First-principles data

| crystal | space group | case | lab value | functional | remark | formation energy per atom [eV per atom] |
|---|---|---|---|---|---|---|
| ScAsO4 | P21/c | - | - | DFT (LDA) | doubtful: it includes the strain energy of another functional's geometry | -2.5 |
| SrCd3Ga2 | P6/mmm | - | - | AM05 | - | -0.2 |
| Bi2GeN2O2 | P-3m1 | - | - | vdW-DF-C09 | - | -0.3 |
| BaNb6O16 | Amm2 | - | - | r²SCAN+rVV10 | - | -3.0 |
| CdSc4Ir2 | R-3m | - | - | MACE-MPA-0 (machine-learned potential) | - | -0.7 |
| Sr2Ir | C2/m | - | - | DFT (PBEsol) | - | -0.1 |
| ScBiRu2O6 | C2/m | - | - | DFT (LDA) | doubtful: it includes the strain energy of another functional's geometry | -1.6 |
| Pd4AuAgSn4 | Pm | - | - | DFT (LDA) | doubtful: it includes the strain energy of another functional's geometry | -0.4 |
| TiIrO3 | R-3m | - | - | DFT (PBEsol) | - | -0.7 |
| La2TaNbO8 | P2 | - | - | AM05 | doubtful: it includes the strain energy of another functional's geometry | -3.2 |
| RbZn2I5 | C2 | - | - | DFT (PBEsol) | - | -1.0 |
| CdZn7S6Se2 | P3m1 | - | - | DFT (PBEsol) | - | -0.7 |
| La2SbBr2 | P-3m1 | - | - | MACE-MPA-0 (machine-learned potential) | doubtful: it includes the strain energy of another functional's geometry | -1.7 |
| Al2NO | R-3m | - | - | DFT (PBEsol) | - | -1.2 |
| Hf4NiPd7Pb4 | P-43m | - | - | DFT (LDA) | doubtful: it includes the strain energy of another functional's geometry | -0.5 |
| Ga2Bi2Te5 | P-3m1 | - | - | optB88-vdW | doubtful: it includes the strain energy of another functional's geometry | -0.2 |
| Ru2MoAl7Co | Cm | - | - | vdW-DF-C09 | doubtful: it includes the strain energy of another functional's geometry | -0.4 |
| NaAlSTe | I2_12_12_1 | - | - | vdW-DF3-opt2 | doubtful: it includes the strain energy of another functional's geometry | -1.0 |
| ZrTiSe4 | P2/m | - | - | RPA@r²SCAN | - | -1.3 |
| hexasodium disilicate | C2/m | - | Na6Si2O7 (phase not stated): formation enthalpy = -3583 kJ/mol, or -2.4755 eV/atom (298 K) | DFT (PBEsol) | - | -2.1 |
| Y2Ni3 | Cmce | - | - | DFT (LDA) | doubtful: it includes the strain energy of another functional's geometry | -0.4 |
| CoPtNiSi3 | Pmm2 | - | - | r²SCAN+rVV10 | - | -0.3 |
| SiGe3C | Imm2 | - | - | MACE-MPA-0 (machine-learned potential) | - | 0.4 |
| Ba2AuS2Br | R-3m | - | - | SCAN | - | -1.8 |
| RuCuZn2 | Fm-3m | - | - | PET-OMAD-S (machine-learned potential) | - | 0.0 |
| antiperovskite Ca3SnO | Pm-3m | - | - | SevenNet-0 (machine-learned potential) | - | -1.7 |
| Pb4S2SeTe | R-3m | ordered R-3m structure with 20% unlike-atom pairs | - | DFT (PBEsol) | - | -0.5 |
| TiNbSb | I4/mmm | - | - | PET-OMat-S (machine-learned potential) | - | -0.4 |
| Bi3InS6 | Cmc2_1 | - | - | DFT (PBEsol) | - | -0.4 |
| Na2SrSe2 | P-3m1 | - | - | hybrid DFT (HSE06) | - | -1.6 |
| CsGeBiBr6 | P312 | - | - | hybrid DFT (HSE06) | - | -1.1 |
| AgCu2Al3In | Amm2 | - | - | DFT (r2SCAN) | - | 0.0 |